Simulation summary

* quartz (silicon dioxide) [P3<sub>2</sub>21], (C<sub>O</sub>–Hf<sub>Si</sub>) defect complex, charge +1, C1 symmetry, local vibrational mode: the only one, mainly a stretch of O-C: PBEsol at r²SCAN's lattice (remark: its lab check passed, but had no case like this) ν<sub>harm</sub> 1331 cm^-1
* NH<sub>2</sub>/NH-terminated β-Si<sub>3</sub>N<sub>4</sub>(0001) (6.0 NH<sub>2</sub> nm⁻², 6.0 NH nm⁻²), band of the symmetric C-H stretch of CH3 bonded to Si (2 modes per cell) at the reacting site after the step N-H* + SiMe2(NMe2)2 → N-SiMe2(NMe2)* + HNMe2, cell area 1.5 nm²: r²SCAN+rVV10 (remark: such values missed their lab check in r2SCAN+rVV10; the product may have lower forms) intensity-weighted band centre (harmonic) 2999 cm^-1, anharmonicity-corrected wavenumber (Morse model) 2871 cm^-1, harmonic frequency with H replaced by D 2155 cm^-1
* silicon-I, (F<sub>i</sub>–F<sub>i</sub>) defect complex, charge 0, C2h symmetry, local vibrational mode: the 2nd highest of 2 found about its light atoms, shared by the defect's F and F: r2SCAN (remark: further local modes may be missing) ν<sub>harm</sub> 600 cm^-1, harmonic vibrational frequency (64-site supercell, single k-point) 569 cm^-1
* HfZrO<sub>4</sub> (HZO) [Pc], (V<sub>Zr</sub>–H<sub>i</sub>) defect complex, polar orthorhombic phase, Hf and Zr in alternate (001) planes, charge -1, C1 symmetry, local vibrational mode: the highest of 3, mainly a stretch of O-H: PBEsol at r²SCAN's lattice ν<sub>harm</sub> 3311 cm^-1
* hydroxylated monoclinic HfO2(-111), with 2.3 terminal OH and 2.3 bridging OH per nm², band of the bend of OH bonded to two Hf (the lower in wavenumber of 2 such; one mode per cell) at the reacting site after the step O-H* + O-HfCl3* → (O)2HfCl2* + HCl (earlier: HfCl4 binds at O-H and loses Cl as HCl), 1.3 nm² cell: r²SCAN+rVV10 (remark: such values missed their lab check in r2SCAN+rVV10; the product may have lower forms) ν̃_harm 908 cm^-1, harmonic frequency with H replaced by D 657 cm^-1
* 4H-silicon carbide, (Mg<sub>Si</sub>–Si<sub>C</sub>) defect complex, 4H polytype, charge 0, C3v symmetry, local vibrational mode: the highest of 2, mostly of atoms other than the defect's Mg, 2-fold degenerate, in a phonon gap: PBEsol at r²SCAN's lattice (remark: its lab check passed, but had no case like this) ν<sub>harm</sub> 682 cm^-1
* hydrogen-terminated Si<sub>0.5</sub>Ge<sub>0.5</sub>(100) (2×1 reconstruction, one hydrogen atom at each end of every dimer), loss peak (mostly the Ge-H stretch of GeH bonded to Ge and two Si) in the infrared difference spectrum (after less before, reacting groups only, field normal to the surface, 20 cm-1 line width) of the step Si-H* + HfCl4 → Si-HfCl3* + HCl, cell area 1.2 nm²: r²SCAN+rVV10 (remark: one random arrangement of the alloy; the product may have lower forms) ν̃_harm 2065 cm^-1
* (10-10) face of AlN whose topmost Al atoms each carry one NH<sub>2</sub> and whose topmost N atoms each carry one H, band of the Mo-Cl stretch of Cl bonded to Mo (one mode per cell) at the reacting site after the step N-H* + MoO2Cl2 → N-MoO2Cl* + HCl, cell area 0.9 nm²: rev-vdW-DF2 (remark: the product may have lower forms; less sure, as it couples to atoms that were held) ν̃_harm 305 cm^-1
* α-Al<sub>2</sub>O<sub>3</sub>(0001) (hydroxylated, bridging OH: 15.3 nm⁻²), band of the umbrella of CH3 bonded to Si (3 modes per cell) at the reacting site after the step O-H* + SiMe3Cl → O-SiMe3* + HCl, cell area 1.4 nm²: rev-vdW-DF2 (remark: such values missed their lab check in r2SCAN+rVV10; the product may have lower forms) intensity-weighted band centre (harmonic) 1217 cm^-1
* alpha-gallium(III) nitride, (In<sub>Ga</sub>–H<sub>i</sub>) defect complex, charge +1, Cs symmetry, local vibrational mode: the 3rd highest of 6, a bend or wag of H across its bond to N: r2SCAN ν<sub>harm</sub> 892 cm^-1
* fully passivated Ge(100)-2×1 with one OH on each dimer atom along one side of the row and one H on each along the other, band of the scissor of CH2 bonded to C and N (mixed with the antisymmetric deformation of CH3 bonded to C; antisymmetric deformation of CH3 bonded to N; 3 modes per cell) at the reacting site after the step O-H* + Hf(NEtMe)4 → O-Hf(NEtMe)3* + HNEtMe, cell area 1.3 nm²: PBEsol (remark: the product may have lower forms) intensity-weighted band centre (harmonic) 1430 cm^-1